First-principles data

CNTa2 (Cmc21), substitutional sulfur on the nitrogen site, on 1 of 8 sublattice sites by DFT (PBEsol) => substitution energy 1.1 eV
Al5W (P6322), substitutional zinc on the tungsten site, on 1 of 8 sublattice sites by r2SCAN meta-GGA => density of states within about 0.4 eV of the Fermi level 0.247 states/eV per atom
Ge4Nb2Sb4TaV (I4mm) by LAK (remark: doubtful: it includes the strain energy of another functional's geometry) => energy of mixing from NbVGe2Sb2 and NbTaGe2Sb2 in the P4mm structure 4.817 meV/atom
Fe4IrCoSi2 (P-4m2) by rVV10 => density of states within about 0.4 eV of the Fermi level 0.621 states/eV per atom, spin polarisation near the Fermi level -14.03 %, largest spin moment on one atom 2.659 μB
S3ScU (Cmcm), substitutional antimony on the sulfur site (site 1 of 2), 5.56% Sb-doped by HSE06 hybrid DFT => net spin moment of the cell 16.49 μB, largest spin moment on one atom 2.372 μB
C3Hf4Sb (P63/mmc), substitutional boron on the carbon site (site 1 of 2), on 1 of 18 sublattice sites by r2SCAN meta-GGA => lattice constant a 3.353 Å, lattice constant c 24.54 Å, mean distance from the doped site to its 6 nearest neighbours 2.354 Å, change in volume per atom 0.568 %
SrPb2F6 (Immm), (001) surface, 6.2 Å film by HSE06 hybrid DFT => surface energy 0.3 J/m²
AsIrTe (P213) by PET-OMAD-S (machine-learned potential) => formation energy -0.4 eV per atom
MnN3Sr3 (Cmcm), neutral nitrogen vacancy (site 2 of 2), 28-atom cell, chemical potentials of the pure elements by r2SCAN+rVV10 (remark: doubtful: it includes the strain energy of another functional's geometry) => formation energy 2.9 eV
Al3CoCu2LiScZr (Pm) by r2SCAN meta-GGA => density of states within about 0.4 eV of the Fermi level 0.661 states/eV per atom
Ba2AuP (R-3m) by WC => electron effective mass 0.31 electron masses
FeMg2O6Ta (R3), substitutional manganese on the iron site, on 1 of 4 sublattice sites by HSE06 hybrid DFT (remark: not the ground state; doubtful: the cell isn't fully relaxed) => substitution energy -0.1 eV
4Hc-Se2Ta by MGGAC => density of states within about 0.4 eV of the Fermi level 0.631 states/eV per atom
MoS8TiW2 (P3m1), neutral interstitial hydrogen, 48 atoms per supercell by r2SCAN+D3(BJ) => density of states within about 0.4 eV of the Fermi level 0.141 states/eV per atom
NbPd (P4/mmm) by PET-MAD-S 1.6 (machine-learned potential) => shear modulus (Hill average) 81.73 GPa, Young's modulus (Hill average) 214.2 GPa, elastic constant C11 313.1 GPa, elastic constant C12 89.25 GPa, elastic constant C13 142.2 GPa, elastic constant C33 327.9 GPa
Cu2HgIn2S5 (P1) by HSE06 hybrid DFT => calculated widest gap near the Fermi level 0.747 eV, calculated gap between filled and empty levels 0.747 eV
fcc Ni(111) slab, d_slab = 18.0 Å by DFT-LDA (remark: doubtful: it includes the strain energy of another functional's geometry) => surface energy 2.5 J/m²; vs measured: Ni (Fm-3m): mean surface energy = 1.9 J/m² (at high temperature, weighted wire creep)
AuIr2Zn3 (P4/mmm), substitutional indium on the zinc site (next to 4 Au, 4 Ir and 6 Zn), on 1 of 12 sublattice sites by r2SCAN meta-GGA => density of states within about 0.4 eV of the Fermi level 0.260 states/eV per atom
NTiZr(100) slab (Pmmn), d_slab = 9.5 Å by r2SCAN meta-GGA => surface energy 2.5 J/m²
Pb3Se2Sn3Te4 (C2/m), substitutional indium on the tin site (site 2 of 2), 11.1% In-doped by HSE06 hybrid DFT (remark: doubtful: the cells may differ in a second way, such as a distortion that only some of them made, so their differences needn't come from the stated change) => calculated widest gap near the Fermi level 0.257 eV
LaPdAuSn2 (P21/m), (010) surface, 9.2 Å film by r2SCAN meta-GGA => calculated band gap 0.0 eV
As5Ga5In2P2 (P1), substitutional aluminum on the indium site (next to 4 As), on 1 of 4 sublattice sites by r2SCAN meta-GGA => lattice constant a 4.029 Å, lattice constant b 6.980 Å, lattice constant c 12.10 Å, mean distance from the doped site to its 4 nearest neighbours 2.460 Å, change in volume per atom -1.567 %
MnCo5Zn2 (I4/mmm), (100) surface, 8.0 Å film by DFT (PBEsol) => magnetic moment 1.2 μB per atom
CrSnO2 (P63/mmc), Sb substituting for Sn, 1 in 8 by DFT (PBEsol) => density of states within about 0.4 eV of the Fermi level 0.183 states/eV per atom, spin polarisation near the Fermi level 40.17 %, net spin moment of the cell 23.61 μB, largest spin moment on one atom 2.559 μB
HfSe2TaTe2 (P2/m) by DFT-LDA => density of states within about 0.4 eV of the Fermi level 0.450 states/eV per atom
BGaPSb (Cm) by r2SCAN meta-GGA => lattice constant a 19.50 Å, lattice constant b 3.763 Å, lattice constant c 6.608 Å
In2Ga3Al2P7 (R3m), Ge substituting for Al (site 1 of 2), 16.7% Ge by HSE06 hybrid DFT => calculated gap between filled and empty levels 0.000 eV, largest spin moment on one atom 0.132 μB
LaNi2Al5 (Immm) by DFT (PBEsol) => density of states within about 0.2 eV of the Fermi level 0.341 states/eV per atom
CdHgS2(110) slab (I-42d), d_slab = 8.3 Å by optB88-vdW (remark: doubtful: it includes the strain energy of another functional's geometry) => surface energy 0.4 J/m²
tetragonal S2Si, substitutional bismuth on the silicon site, on 1 of 16 sublattice sites by DFT (PBEsol) => calculated widest gap near the Fermi level 1.567 eV, calculated gap between filled and empty levels 0.030 eV
MnO3Zn2 (Cc), neutral zinc vacancy (site 2 of 2), 36 atoms per supercell by HSE06 hybrid DFT => calculated widest gap near the Fermi level 1.433 eV, calculated gap between filled and empty levels 1.433 eV, net spin moment of the cell 2 μB, largest spin moment on one atom 4.487 μB
Fe3IrSc2 (R-3m) by HSEsol => density of states within about 0.4 eV of the Fermi level 0.259 states/eV per atom, spin polarisation near the Fermi level -5.63 %, largest spin moment on one atom 2.949 μB